First-principles data

r2SCAN run on thiospinel MnCr2S4 finished: energy of formation = -1.11 eV per atom
HSE06 run on monoclinic Sr3Ga2P4 in C2/c, no. 15 finished: theoretical least direct gap = 1.87 eV
r2SCAN run on cubic MgTi4O8 in F-43m, no. 216 finished: mean absorption of a small sphere in water from 700 to 1350 nm = 19.4 μm² per μm³, mean absorption of a small sphere in water from 400 to 700 nm = 1.1 μm² per μm³
r2SCAN run on orthorhombic Ti3CoN in Cmcm, no. 63 finished: width of the hyperbolic range of photon energy = 0.00 eV, chroma C* = 2, lightness L* = 76.4, redness a* = 2, yellowness b* = 0.0, least plasma energy over polarisations = 1.88 eV